Relaxed structures from a DFT study of P on Si's site at the C core of the 90° Shockley partial in SiC (F-43m)

They can include metastable forms and reference structures, such as a clean host or a free molecule. Learned potentials proposed many of the starting structures, and made any amorphous part.

The defect in the dipole's cell (C288PSi287, net moment 1 μB), relaxed in r2SCAN:
576
Lattice="15.0888 -15.1411 0.0158 16.9147 15.1411 -0.0209 0 0 12.3218" pbc="T T T"
Si 17.457 -12.286 0.011
C 12.054 -10.415 0.01
Si 13.837 -9.777 0.009
C 8.444 -7.881 0.017
C 13.824 -7.883 0.006
Si 15.608 -7.253 0.006
C 15.649 -5.364 0.004
C 20.925 -5.382 0.006
Si 22.693 -4.803 0.013
Si 6.602 -4.695 0.011
Si 17.433 -4.733 0.004
C 27.843 -2.918 0.007
C 6.525 -2.803 0.006
Si 2.874 -2.196 0.011
Si 14.037 -2.198 0.001
Si 19.338 -2.206 0.004
C 2.614 -0.309 0.032
C 14.297 -0.315 0.003
Si 0.809 0.321 0.004
Si 6.051 0.36 0.017
C 16.281 2.212 -0.002
C 27.266 2.158 0.005
Si 18.079 2.844 -0.004
Si 29.044 2.832 -0.006
Si 12.827 2.896 0
C 18.156 4.735 0.001
C 23.55 4.681 0.029
C 12.868 4.764 0.005
Si 25.352 5.334 0.005
Si 14.632 5.376 0.003
Si 19.951 5.355 0.005
C 9.34 7.241 -0.003
C 14.637 7.255 0.006
C 19.968 7.253 0.003
Si 11.106 7.848 0.019
Si 16.402 7.887 0
Si 21.758 7.888 0.007
C 11.081 9.713 0.047
C 16.362 9.774 -0.004
C 21.732 9.79 -0.003
Si 12.829 10.353 0.005
Si 18.128 10.408 -0.007
C 18.029 12.298 -0.015
Si 14.47 12.907 -0.017
Si 10.917 0.497 0.138
Si 23.545 2.758 0.066
Si 24.529 -2.309 0.157
C 25.054 -0.493 0.604
Si 8.816 0.503 1.165
C 26.587 -0.493 1.314
C 9.412 -2.733 1.449
C 13.051 -12.936 1.546
C 14.737 -10.407 1.548
C 20.03 -10.367 1.53
Si 16.505 -9.771 1.547
C 11.131 -7.886 1.547
C 16.491 -7.885 1.545
C 21.775 -7.881 1.537
Si 12.931 -7.253 1.548
Si 18.259 -7.252 1.544
Si 23.543 -7.294 1.547
C 12.969 -5.353 1.547
C 18.292 -5.37 1.543
C 7.551 -5.297 1.548
Si 20.061 -4.755 1.548
Si 9.37 -4.661 1.509
Si 14.774 -4.73 1.545
C 20.15 -2.869 1.538
C 14.887 -2.838 1.544
Si 11.342 -2.152 1.526
Si 16.701 -2.203 1.538
C 22.172 -0.383 1.491
C 16.939 -0.318 1.526
Si 18.754 0.317 1.504
Si 30.172 0.312 1.511
C 3.26 2.228 1.533
C 13.65 2.219 1.541
C 18.963 2.201 1.529
C 8.45 2.318 1.465
Si 15.428 2.849 1.541
Si 20.793 2.805 1.536
Si 4.982 2.903 1.516
Si 10.202 2.945 1.525
C 15.498 4.737 1.543
C 20.85 4.708 1.542
C 26.244 4.667 1.539
C 10.22 4.795 1.538
Si 6.696 5.4 1.507
Si 11.991 5.378 1.545
Si 17.277 5.368 1.541
C 17.292 7.26 1.541
C 22.669 7.253 1.55
Si 13.749 7.871 1.547
Si 19.073 7.89 1.541
C 13.712 9.749 1.549
C 19.041 9.787 1.536
Si 15.463 10.394 1.537
Si 20.822 10.431 1.536
C 15.368 12.28 1.524
Si 17.108 12.93 1.524
C 16.884 14.821 1.518
Si 14.814 -12.295 1.55
Si 11.132 -9.802 1.552
Si 7.546 -7.23 1.559
C 23.537 -5.436 1.552
Si 25.29 -4.838 1.621
C 3.824 -2.813 1.556
Si 21.909 -2.26 1.553
Si 26.96 -2.329 1.551
Si 5.611 -2.145 1.568
C 5.336 -0.257 1.613
C 11.76 -0.299 1.589
Si 3.48 0.342 1.564
Si 13.504 0.327 1.559
Si 26.27 2.731 1.553
Si 22.656 5.33 1.568
C 11.989 7.243 1.557
C 25.247 -2.993 1.704
C 24.383 2.109 1.657
Si 23.919 0.24 1.871
C 9.095 -0.277 2.893
Si 8.604 -2.105 3.022
C 29.274 -0.337 3.01
Si 21.336 0.273 3.024
Si 27.401 0.267 2.965
Si 7.579 2.946 3.014
C 7.579 4.802 3.042
C 15.713 -12.927 3.089
Si 17.464 -12.287 3.092
C 12.05 -10.422 3.089
C 17.394 -10.403 3.087
Si 13.834 -9.782 3.087
Si 19.148 -9.761 3.081
C 8.443 -7.883 3.097
C 13.823 -7.888 3.086
C 19.13 -7.888 3.082
Si 15.606 -7.256 3.085
Si 20.892 -7.275 3.08
Si 10.238 -7.229 3.084
C 15.646 -5.368 3.084
C 20.901 -5.416 3.084
C 10.259 -5.303 3.071
Si 22.664 -4.845 3.09
Si 12.084 -4.704 3.086
Si 17.429 -4.735 3.083
Si 6.654 -4.637 3.094
C 22.674 -3.017 3.076
C 27.84 -2.903 3.099
C 12.169 -2.807 3.095
C 17.538 -2.849 3.079
C 6.646 -2.669 3.092
Si 2.866 -2.199 3.089
Si 14.03 -2.192 3.089
Si 19.32 -2.221 3.08
C 2.622 -0.307 3.087
C 14.301 -0.31 3.111
C 19.547 -0.334 3.057
Si 0.821 0.322 3.07
Si 10.869 0.346 3.091
Si 16.105 0.322 3.087
C 11.017 2.238 3.06
C 16.289 2.211 3.078
C 21.66 2.156 3.097
C 27.242 2.164 3.065
C 5.822 2.351 3.068
Si 18.087 2.842 3.075
Si 29.032 2.821 3.061
Si 12.793 2.853 3.076
C 12.848 4.735 3.084
C 18.162 4.736 3.079
C 23.548 4.683 3.129
Si 25.353 5.331 3.087
Si 9.342 5.399 3.072
Si 14.621 5.361 3.083
Si 19.959 5.358 3.083
C 14.629 7.244 3.085
C 9.336 7.257 3.08
C 19.979 7.264 3.08
Si 11.106 7.847 3.101
Si 16.397 7.881 3.081
Si 21.773 7.905 3.086
C 11.086 9.702 3.127
C 16.359 9.77 3.077
C 21.763 9.829 3.076
Si 12.825 10.357 3.093
Si 18.124 10.405 3.074
C 18.023 12.295 3.065
Si 14.461 12.916 3.055
Si 6.015 0.5 3.215
Si 23.532 2.762 3.187
Si 24.354 -2.343 3.265
C 23.844 -0.512 3.729
Si 8.108 0.509 4.25
C 22.306 -0.503 4.404
C 26.731 -0.38 4.548
C 8.439 2.321 4.549
C 13.036 -12.939 4.622
Si 14.807 -12.301 4.628
C 14.733 -10.411 4.629
C 20.029 -10.364 4.63
Si 11.149 -9.779 4.63
Si 16.502 -9.775 4.627
C 11.14 -7.874 4.623
C 16.487 -7.889 4.626
C 21.776 -7.88 4.62
Si 18.255 -7.255 4.622
Si 23.543 -7.283 4.636
Si 7.545 -7.231 4.638
Si 12.935 -7.248 4.625
C 12.973 -5.354 4.622
C 18.286 -5.377 4.623
C 23.54 -5.426 4.643
C 7.551 -5.301 4.633
Si 20.055 -4.767 4.622
Si 9.367 -4.663 4.623
Si 14.775 -4.73 4.624
C 20.135 -2.893 4.619
C 3.806 -2.832 4.624
C 14.889 -2.843 4.624
C 9.405 -2.735 4.619
Si 21.9 -2.326 4.607
Si 26.956 -2.271 4.631
Si 16.698 -2.204 4.62
Si 5.576 -2.146 4.628
C 16.943 -0.32 4.621
Si 3.418 0.334 4.646
Si 13.441 0.338 4.647
Si 18.74 0.317 4.604
Si 30.151 0.309 4.57
C 3.253 2.228 4.622
C 13.64 2.221 4.621
C 18.952 2.205 4.618
Si 15.426 2.845 4.617
Si 20.775 2.821 4.622
Si 26.338 2.81 4.638
Si 4.978 2.908 4.62
Si 10.196 2.901 4.598
C 15.496 4.734 4.622
C 20.843 4.72 4.628
C 26.279 4.712 4.622
C 10.215 4.77 4.609
Si 22.649 5.342 4.65
Si 6.697 5.399 4.593
Si 11.985 5.369 4.626
Si 17.277 5.364 4.62
C 11.985 7.237 4.638
C 17.291 7.256 4.62
C 22.666 7.259 4.631
Si 13.748 7.866 4.627
Si 19.072 7.885 4.621
C 13.713 9.742 4.627
C 19.037 9.779 4.614
Si 15.461 10.395 4.616
Si 20.816 10.421 4.614
C 15.363 12.286 4.602
Si 17.107 12.931 4.602
C 16.886 14.823 4.584
Si 25.297 -4.826 4.683
C 25.272 -2.973 4.738
Si 11.301 -2.155 4.651
C 5.162 -0.283 4.682
C 11.579 -0.27 4.694
C 24.556 2.142 4.742
Si 24.987 0.263 4.952
C 7.826 -0.284 5.96
Si 21.509 0.262 6.045
Si 19.332 -2.218 6.148
Si 8.323 -2.138 6.093
C 19.637 -0.338 6.103
C 29.357 -0.34 6.126
Si 27.566 0.265 6.081
C 21.692 2.157 6.14
C 5.874 2.256 6.144
Si 7.589 2.933 6.102
C 7.578 4.791 6.128
Si 9.344 5.388 6.148
C 18.028 12.298 6.146
Si 14.467 12.907 6.144
C 15.707 -12.928 6.17
Si 17.457 -12.286 6.172
C 12.053 -10.415 6.171
C 17.394 -10.398 6.168
Si 13.836 -9.778 6.17
Si 19.146 -9.744 6.162
C 8.444 -7.881 6.178
C 13.823 -7.884 6.167
C 19.135 -7.87 6.163
Si 15.607 -7.254 6.166
Si 20.902 -7.256 6.16
Si 10.242 -7.24 6.165
C 15.645 -5.365 6.166
C 20.925 -5.381 6.166
C 10.274 -5.328 6.151
Si 22.694 -4.787 6.181
Si 6.603 -4.695 6.172
Si 12.093 -4.715 6.162
Si 17.429 -4.734 6.163
C 22.751 -2.901 6.19
C 27.838 -2.917 6.169
C 6.526 -2.803 6.167
C 12.2 -2.825 6.162
C 17.541 -2.846 6.162
Si 2.874 -2.196 6.172
Si 14.038 -2.199 6.164
C 2.613 -0.309 6.193
C 14.298 -0.316 6.164
Si 0.809 0.321 6.165
Si 16.095 0.322 6.152
Si 6.051 0.36 6.177
C 16.282 2.211 6.159
C 27.266 2.157 6.167
C 11.073 2.345 6.153
Si 18.081 2.843 6.156
Si 23.542 2.758 6.226
Si 29.043 2.831 6.155
Si 12.827 2.896 6.16
C 18.157 4.734 6.162
C 23.551 4.682 6.191
C 12.868 4.764 6.166
Si 25.352 5.334 6.166
Si 14.632 5.376 6.163
Si 19.952 5.353 6.167
C 9.337 7.247 6.159
C 14.636 7.255 6.166
C 19.969 7.252 6.165
Si 11.103 7.851 6.18
Si 16.402 7.887 6.161
Si 21.758 7.888 6.169
C 11.077 9.717 6.209
C 16.362 9.774 6.157
C 21.732 9.79 6.158
Si 12.826 10.354 6.166
Si 18.128 10.408 6.154
Si 24.519 -2.32 6.329
Si 10.917 0.497 6.298
C 25.053 -0.5 6.766
Si 8.816 0.503 7.326
C 26.587 -0.494 7.477
C 9.412 -2.733 7.61
C 8.45 2.318 7.626
C 13.051 -12.936 7.707
Si 14.814 -12.295 7.711
C 14.737 -10.407 7.709
C 20.03 -10.367 7.691
Si 11.132 -9.802 7.713
Si 16.505 -9.771 7.708
C 11.131 -7.887 7.708
C 16.491 -7.885 7.706
C 21.775 -7.88 7.698
Si 12.931 -7.253 7.709
Si 18.259 -7.252 7.703
Si 23.543 -7.293 7.712
Si 7.546 -7.23 7.72
C 12.969 -5.353 7.709
C 18.292 -5.369 7.704
C 23.536 -5.434 7.725
C 7.551 -5.297 7.709
Si 20.061 -4.756 7.702
Si 9.37 -4.661 7.67
Si 14.774 -4.73 7.707
C 20.151 -2.87 7.699
C 3.824 -2.813 7.716
C 14.887 -2.838 7.711
Si 21.911 -2.261 7.705
Si 26.961 -2.328 7.717
Si 11.342 -2.152 7.687
Si 16.7 -2.203 7.701
Si 5.611 -2.145 7.729
C 22.17 -0.384 7.651
C 16.94 -0.319 7.688
Si 3.48 0.343 7.724
Si 13.504 0.327 7.72
Si 18.757 0.315 7.655
Si 30.172 0.312 7.672
C 3.26 2.228 7.694
C 13.65 2.219 7.701
C 18.964 2.2 7.691
Si 26.27 2.73 7.714
Si 15.428 2.849 7.701
Si 20.795 2.801 7.696
Si 4.982 2.903 7.677
Si 10.202 2.945 7.685
C 15.498 4.737 7.703
C 20.851 4.705 7.708
C 26.244 4.666 7.701
C 10.22 4.796 7.698
Si 22.656 5.33 7.73
Si 6.696 5.4 7.668
Si 11.991 5.378 7.705
Si 17.277 5.368 7.702
C 11.988 7.243 7.716
C 17.292 7.259 7.702
C 22.668 7.252 7.711
Si 13.749 7.871 7.707
Si 19.073 7.89 7.702
C 13.712 9.749 7.709
C 19.041 9.787 7.697
Si 15.463 10.394 7.697
Si 20.822 10.43 7.696
C 15.368 12.28 7.684
Si 17.108 12.93 7.684
C 16.884 14.821 7.68
Si 25.291 -4.839 7.787
C 5.336 -0.257 7.774
C 11.76 -0.299 7.75
C 24.382 2.104 7.822
C 25.249 -2.993 7.881
Si 23.915 0.235 8.025
C 9.095 -0.277 9.054
Si 27.401 0.267 9.124
C 15.714 -12.927 9.25
C 12.051 -10.422 9.25
C 17.395 -10.402 9.247
Si 13.835 -9.781 9.248
Si 19.148 -9.762 9.241
C 13.825 -7.887 9.247
C 19.131 -7.887 9.243
Si 15.608 -7.255 9.245
Si 20.893 -7.279 9.24
Si 10.238 -7.23 9.245
C 15.65 -5.366 9.246
C 20.903 -5.415 9.245
C 10.259 -5.303 9.232
Si 12.083 -4.704 9.248
Si 17.433 -4.734 9.242
C 17.551 -2.848 9.248
Si 2.867 -2.198 9.25
Si 19.326 -2.21 9.223
Si 8.604 -2.105 9.182
C 2.622 -0.307 9.248
C 19.546 -0.333 9.218
C 29.275 -0.337 9.172
Si 0.822 0.323 9.231
Si 16.105 0.323 9.246
Si 21.327 0.265 9.169
C 11.017 2.238 9.22
C 16.288 2.212 9.239
C 27.243 2.163 9.226
C 5.822 2.351 9.229
Si 18.086 2.842 9.234
Si 29.033 2.821 9.221
Si 7.579 2.945 9.175
Si 12.793 2.853 9.237
C 12.848 4.735 9.244
C 18.162 4.736 9.24
C 7.58 4.801 9.202
Si 25.353 5.33 9.248
Si 9.343 5.396 9.233
Si 14.621 5.361 9.243
Si 19.958 5.357 9.245
C 14.629 7.244 9.246
C 9.338 7.253 9.242
C 19.978 7.263 9.242
Si 16.398 7.881 9.242
Si 21.773 7.905 9.247
C 16.359 9.77 9.237
C 21.763 9.829 9.237
Si 18.125 10.406 9.235
C 18.024 12.295 9.225
Si 14.464 12.916 9.216
Si 17.464 -12.287 9.253
C 8.443 -7.884 9.258
Si 22.665 -4.861 9.261
Si 6.654 -4.637 9.255
C 22.659 -3.006 9.299
C 27.845 -2.904 9.262
C 12.169 -2.806 9.257
C 6.646 -2.669 9.253
Si 14.028 -2.191 9.251
C 14.301 -0.31 9.272
Si 10.869 0.346 9.252
C 21.663 2.142 9.268
Si 23.535 2.76 9.35
C 23.547 4.68 9.291
Si 11.109 7.844 9.262
C 11.09 9.699 9.289
Si 12.828 10.356 9.254
Si 24.372 -2.342 9.435
Si 6.015 0.5 9.376
C 23.832 -0.531 9.907
Si 8.108 0.509 10.411
C 22.295 -0.557 10.564
C 26.727 -0.382 10.706
Si 30.152 0.31 10.731
C 8.439 2.32 10.71
C 16.887 14.824 10.745
C 13.037 -12.938 10.783
Si 14.809 -12.3 10.789
C 14.735 -10.409 10.789
C 20.029 -10.364 10.791
Si 11.15 -9.779 10.791
Si 16.504 -9.773 10.788
C 11.141 -7.874 10.784
C 16.491 -7.884 10.786
C 21.777 -7.88 10.781
Si 18.26 -7.253 10.783
Si 23.547 -7.292 10.798
Si 7.545 -7.231 10.798
Si 12.936 -7.248 10.786
C 12.974 -5.353 10.783
C 18.296 -5.365 10.784
C 23.545 -5.432 10.805
C 7.551 -5.301 10.794
Si 20.069 -4.778 10.784
Si 25.306 -4.833 10.845
Si 9.367 -4.663 10.784
Si 14.777 -4.729 10.785
C 20.198 -2.866 10.781
C 3.806 -2.832 10.785
C 14.892 -2.842 10.784
C 9.405 -2.735 10.78
P 21.912 -2.335 10.763
Si 26.965 -2.273 10.793
Si 11.299 -2.154 10.812
Si 16.7 -2.201 10.781
Si 5.576 -2.146 10.789
C 5.162 -0.283 10.843
C 16.942 -0.318 10.782
Si 3.418 0.334 10.807
Si 13.44 0.339 10.807
Si 18.734 0.321 10.765
C 3.253 2.228 10.783
C 13.639 2.221 10.781
C 18.95 2.206 10.779
Si 15.425 2.846 10.778
Si 20.772 2.819 10.784
Si 26.341 2.81 10.798
Si 4.978 2.908 10.781
Si 10.196 2.899 10.759
C 15.495 4.735 10.782
C 20.843 4.718 10.789
C 26.279 4.711 10.783
C 10.216 4.767 10.769
Si 22.648 5.341 10.811
Si 6.698 5.397 10.754
Si 11.986 5.367 10.787
Si 17.276 5.365 10.78
C 11.987 7.235 10.799
C 17.29 7.256 10.781
C 22.666 7.259 10.792
Si 13.749 7.865 10.788
Si 19.071 7.886 10.781
C 13.715 9.741 10.788
C 19.037 9.78 10.775
Si 15.463 10.395 10.777
Si 20.816 10.421 10.775
C 15.367 12.286 10.763
Si 17.109 12.931 10.763
C 25.28 -2.978 10.901
C 11.579 -0.269 10.855
C 24.557 2.14 10.902
Si 24.987 0.265 11.118
C 7.826 -0.284 12.122
Si 21.487 0.263 12.233
Si 27.566 0.265 12.241
C 15.708 -12.927 12.331
C 17.394 -10.398 12.329
Si 19.146 -9.745 12.323
C 19.136 -7.869 12.324
Si 20.903 -7.261 12.323
Si 10.242 -7.239 12.326
C 10.274 -5.328 12.312
Si 12.093 -4.715 12.323
C 22.726 -2.883 12.29
C 12.199 -2.824 12.322
C 17.554 -2.845 12.314
Si 8.322 -2.138 12.254
C 19.631 -0.334 12.266
C 29.357 -0.34 12.286
Si 16.093 0.324 12.313
C 21.692 2.15 12.295
C 5.874 2.256 12.305
C 11.073 2.345 12.314
Si 7.589 2.932 12.263
C 7.579 4.79 12.288
Si 9.345 5.384 12.309
